formula & symmetry & system & method & remark & smallest-magnitude principal value of the ²⁵Mg hyperfine tensor [MHz] & magnesium-25 hyperfine interaction along the principal axis of second-strongest coupling [MHz] & largest-magnitude principal value of the ²⁵Mg hyperfine tensor [MHz] \\
\hline
MgO & Fm-3m & Tc on Mg's site, charge +3, spin 1, about D4h symmetry, nucleus: Mg with 6 O at 2.03 to 2.18 Å, 3.06 Å from the atom with the most spin, mean of 8 alike & hybrid DFT (HSE06) & the isotropic part lacks core polarization & -0.81 & -0.82 & -1.45 \\